Computed values

Crystal  Case  Method  Remark  Quadrupole coupling C_Q of ⁷¹Ga [MHz]
a-InGaZnO$_{4}$  Ga atom (bonded to 4 O; 3.05 Å from the defect) at an O vacancy holding one H (charge +1; as H on metal; the missing O was bonded to 1 In, 1 Ga and 1 Zn; nearest metals Ga at 2.0 Å, In at 2.3 Å, Zn at 2.5 Å, Ga at 2.8 Å and Ga at 3.2 Å)  HSE06 on r2SCAN geometries  such values missed their lab check; a learned potential made the glass  20.4